Computed values

compound	system	theory	remark	isotropic ¹⁷⁷Hf hyperfine coupling a [MHz]	axial ¹⁷⁷Hf hyperfine coupling b (A∥ = a + 2b) [MHz]
monoclinic HfO2	Y–W complex (Y_Hf–W_Hf), charge -1, spin 1, about C1 symmetry, nucleus: Hf with 7 O at 2.05 to 2.25 Å, 3.41 Å from the atom with the most spin	PBEsol on HSE06 geometries	hardly checked against measurements for such a metal; the isotropic part lacks core polarization	9.81	-0.27